Ag3PS4 (Pmn21), Bi substituting for Ag (site 1 of 2), 1 in 12 | PBEsol | substitution energy E$_{sub}$ 0.64 eV
Ti$_2$C (I4$_1$/amd, No. 141), Pb at the Ti position (Pb$_{\mathrm{Ti}}$), 1-in-16 replacement | HSE06 | substitution energy E$_{sub}$ 3.89 eV
Zr$_3$AlC$_2$ MAX phase (P6$_3$/mmc, No. 194), Cr at the Al position (Cr$_{\mathrm{Al}}$), 1-in-6 replacement | r2SCAN+rVV10 | substitution energy E$_{sub}$ 2.03 eV
beta-Y$_2$Si$_2$O$_7$ (C2/m, No. 12), Sn at the Si position (Sn$_{\mathrm{Si}}$), 1-in-6 replacement | PBEsol | substitution energy E$_{sub}$ 5.00 eV
HfZr$_3$Bi$_4$ (Pmmn, No. 59), Sn at the Bi position (Sn$_{\mathrm{Bi}}$) (site 1 of 3), 1-in-16 replacement | r2SCAN+rVV10 | substitution energy E$_{sub}$ 0.14 eV
Ca4Zr3TaN8 (R-3m), W substituting for Zr, 1 in 6 | HSE06 | substitution energy E$_{sub}$ 4.16 eV
YNi3AuB (P-31m), Se substituting for B, 1 in 6 | r²SCAN | substitution energy E$_{sub}$ 1.65 eV
Zr2CrZn (P4/mmm), Ni substituting for Cr, 1 in 8 | HSE06 (remark: doubtful) | substitution energy E$_{sub}$ -8.19 eV
fluorite-type PtAl$_2$, Ga at the Pt position (Ga$_{\mathrm{Pt}}$), 1-in-16 replacement | HSE06 (remark: doubtful) | substitution energy E$_{sub}$ 2.37 eV
spinel Ni$_2$GeO$_4$, Cr at the Ni position (Cr$_{\mathrm{Ni}}$), 1-in-8 replacement | r2SCAN+rVV10 (remark: doubtful: it includes the strain energy of another functional's geometry) | substitution energy E$_{sub}$ -0.94 eV
Cu$_2$SnTe$_3$ (Cm, No. 8), I at the Te position (I$_{\mathrm{Te}}$) (next to 3 Cu and 1 Sn), 1-in-15 replacement | PET-OMat-S (machine-learned potential) | substitution energy E$_{sub}$ 0.10 eV
TiCoPtAl (R3m), Nb substituting for Ti, 1 in 8 | HSE06 (remark: doubtful: it includes the strain energy of another functional's geometry) | substitution energy E$_{sub}$ 1.30 eV
In$_2$PAs (Pmn2$_1$, No. 31), Zn at the In position (Zn$_{\mathrm{In}}$) (next to 4 As), 1-in-16 replacement | PBEsol+D3(BJ) (remark: doubtful: it includes the strain energy of another functional's geometry) | substitution energy E$_{sub}$ 0.48 eV
HfNb3CN2 (C2), Si substituting for C, 1 in 5 | PBEsol | substitution energy E$_{sub}$ 3.89 eV
NbRbOBr$_4$ (#5), K at the Rb position, 1/4 substitution | LDA (remark: doubtful: it includes the strain energy of another functional's geometry) | substitution energy E$_{sub}$ 0.06 eV
IrCo$_7$Si$_8$ (R3, No. 146), Fe at the Co position (Fe$_{\mathrm{Co}}$) (site 3 of 3), 1-in-14 replacement | BEEF-vdW (remark: doubtful: it includes the strain energy of another functional's geometry) | substitution energy E$_{sub}$ 0.31 eV
Y$_4$SiGeTe$_2$ (P2/m, No. 10), Bi at the Te position (Bi$_{\mathrm{Te}}$) (site 1 of 2), 1-in-8 replacement | HSE06 | substitution energy E$_{sub}$ 1.91 eV
SrRu4Sb12 (Im-3), Ga substituting for Sb, 1 in 24 | HSE06 | substitution energy E$_{sub}$ 0.66 eV
MgZn$_3$S$_2$Te$_2$ (Pm, No. 6), P at the S position (P$_{\mathrm{S}}$) (next to 1 Mg and 3 Zn), 1-in-8 replacement | PBEsol | substitution energy E$_{sub}$ 1.82 eV
3C-SiC (F-43m), Mn substituting for Si, 1 in 16 | r²SCAN | substitution energy E$_{sub}$ 2.92 eV
Pt2Si3 (P63/mmc), Ga substituting for Si (6-fold site), 1 in 24 | PET-OMAD-S (machine-learned potential) | substitution energy E$_{sub}$ -0.29 eV
HfGeO$_4$ (P$\bar{4}$2$_1$m, No. 113), Si at the Ge position (Si$_{\mathrm{Ge}}$), 1-in-4 replacement | HSE06 | substitution energy E$_{sub}$ -2.64 eV
Fe6Co3Pt4Ni3 (Cmmm), Ag substituting for Co (next to 8 Fe and 4 Pt), 1 in 6 | r²SCAN | substitution energy E$_{sub}$ 0.82 eV
Ag2CdSnSSe3 (Cm), Te substituting for Se (site 2 of 2), 1 in 12 | PET-OMat-S (machine-learned potential) | substitution energy E$_{sub}$ 0.32 eV
Ta$_4$NbN$_5$ (Cm, No. 8), Hf at the Ta position (Hf$_{\mathrm{Ta}}$) (site 3 of 4), 1-in-12 replacement | HSE06 (remark: doubtful: it includes the strain energy of another functional's geometry) | substitution energy E$_{sub}$ 0.13 eV
La$_2$AgAl$_7$ (P$\bar{4}$m2, No. 115), Ge at the Al position (Ge$_{\mathrm{Al}}$) (site 2 of 5), 1-in-28 replacement | r²SCAN | substitution energy E$_{sub}$ 0.34 eV
A15 V$_3$Ge (Pm$\bar{3}$n, No. 223), Rh at the vanadium position (Rh$_{\mathrm{V}}$), 1-in-24 replacement | r²SCAN | substitution energy E$_{sub}$ -1.07 eV
Hf4ZnGa (P4/mcc), Tl substituting for Ga, 1 in 4 | HSE06 | substitution energy E$_{sub}$ 1.80 eV
Ga$_4$AlP$_3$Sb$_2$ (Cm, No. 8), In at the Ga position (In$_{\mathrm{Ga}}$) (site 2 of 4), 1-in-12 replacement | HSE06 (remark: doubtful: it includes the strain energy of another functional's geometry) | substitution energy E$_{sub}$ 0.42 eV
delafossite AgGaO$_2$ (R$\bar{3}$m, No. 166), Sc at the Ga position (Sc$_{\mathrm{Ga}}$), 1-in-7 replacement | HSE06 | substitution energy E$_{sub}$ -4.12 eV
Y$_2$IrRh (Fm$\bar{3}$m, No. 225), Pd at the Ir position (Pd$_{\mathrm{Ir}}$), 1-in-8 replacement | r²SCAN | substitution energy E$_{sub}$ 0.01 eV
SnCuAg$_2$Se$_4$ (#82), Au at the Cu position, 1/4 substitution | rev-vdW-DF2 (remark: doubtful: it includes the strain energy of another functional's geometry) | substitution energy E$_{sub}$ 0.70 eV